When a Re(0001) [P6₃/mmc]/SnO₂(101) [P4₂/mnm] stack is calculated with r2SCAN+rVV10 with HSE06 band edges (remark: this method failed a lab check: a barrier's change between two metals on one substrate), the n-type SBH is -0.02 eV and the p-type SBH is 2.87 eV.